Simulation summary

HfZrO4 (Pc), Co on Hf's site, polar orthorhombic phase, Hf and Zr in alternate (001) planes, charge 0, spin 5/2, about C1 symmetry, nucleus: Zr with 7 O at 2.05 to 2.29 Å, 3.65 Å from the atom with the most spin by r²SCAN on HSE06 geometries (remark: not checked against measurements; a lower, rearranged state exists) => e²qQ/h (⁹¹Zr) 20.7 MHz
m-hafnium oxide, Zr substitutional on Hf adjacent to an Al substitutional on Hf, charge 0, spin 1/2, about C1 symmetry, nucleus: Zr with 7 O at 2.05 to 2.42 Å, part of the defect, 4.75 Å from the atom with the most spin by r²SCAN on HSE06 geometries (remark: a lower, rearranged state exists) => e²qQ/h (⁹¹Zr) -37.3 MHz, ∫(ρ↑ − ρ↓) dV over the atom's Voronoi cell 0.000 electrons